DFT results

| compound | symmetry | system | functional | result |
|---|---|---|---|---|
| FeCo3N4 | P-43m | - | GGA-PBEsol | formation energy from the elements -0.12 eV atom⁻¹ |
| hexagonal AgLaMg | No. 189 | silver-site palladium (6-fold site), 1 in every 9 substituted | GGA-PBEsol | density of states N(E) averaged over approximately EF ± 0.4 eV 0.966 states/eV per atom |